Computed values

BiGeF7 (P21) was studied in r2SCAN, where its hole mass 10° off the ab-plane normal equals 0.70 m_0, its hole mass along the b-axis equals 1.9 m_0 and its hole mass 10° off the a-axis equals 3.7 m_0. Within r2SCAN+rVV10, SrSn3Te4 (Cmmm, orthorhombic) is found to have a hole eff. mass (c direction) of 0.048 m_0, a hole mass along the b-axis of 0.069 m_0 and an effective mass of holes in the a direction of 0.077 m_0.